Calculated properties

According to HSE, a vacancy of Y in cubic Y2O3 in Ia-3 (on the Y site with 6 O neighbours at a mean 2.28 Å, net spin 2 μB at charge +1 and 1 μB at charge 0) (remark: such values missed their lab check) has a reorganisation energy λ for q = +1, starting at the q = 0 equilibrium geometry of 0.89 eV, a S_HR in charge state +1, from the geometry of charge state 0 of 23, an effective phonon energy ħΩ in charge state +1, along the +1/0 configuration coordinate of 32 meV, a reorganisation energy λ for q = 0, starting at the q = +1 equilibrium geometry of 1.31 eV, a S_HR in charge state 0, from the geometry of charge state +1 of 32 and an effective phonon energy ħΩ in charge state 0, along the +1/0 configuration coordinate of 36 meV.